{"compound": "In-Ga-Zn oxide (amorphous, 1:1:2 metal atomic ratio)", "system": "O atom (bonded to 1 Ga and 3 Zn at 1.87 to 2.23 Å), melt-quench model no. 1, without defects", "method": "r²SCAN", "remark": "such values missed their lab check; a learned potential made the glass", "¹⁷O quadrupolar coupling constant C_Q [MHz]": -3.12, "quadrupolar asymmetry": 0.61}
{"compound": "dissociative attachment process e + CHFI₂ → H + CFI₂⁻ in the gas phase", "method": "ωB97M-V//ωB97X-D3(BJ)", "remark": "not checked against measurements", "0 K thermochemical threshold energy [eV]": 1.55}